Simulation summary

The (10-11) surface of Ag2Cu3 in R-3m (9.4 Å film) was studied in r2SCAN+D4, where its N(E) within ~0.2 eV of E$_{F}$ equals 0.266 states/eV per atom. Within r²SCAN, the point defect As$_{Se}$ in Mg$_{2}$Zn$_{2}$SeTe$_{3}$ in No. 6 (1 in 4) is found to have a cell length a of 7.542 Å, a length of lattice vector b of 4.347 Å, a c of 7.638 Å, an average distance from the dopant site to its 4 nearest neighbors of 2.504 Å and a relative change in mean atomic volume of -0.184 %.